Calculated properties

formula, symmetry, case, method, remark, formation energy E_f [eV]
D019 YMg₃, -, "neutral V_Mg, Mg-rich environment, 24 atoms per supercell", DFT-HSE06, doubtful: it includes the strain energy of another functional's geometry, 1.41
V₂MoCr intermetallic, P4/mmm, "neutral v_V, 32-atom supercell, elemental reference states", DFT-HSE06, doubtful: it includes the strain energy of another functional's geometry, 3.89